ZnCdSb2P2 (space group Pm), 1 + 1 superlattice by PET-OMat-S (machine-learned potential) → average volume per atom 22.9 A^3/atom